DFT results

tetragonal BaMgAu₂In (space group I4̄m2) by r2SCAN => bulk modulus K 56 GPa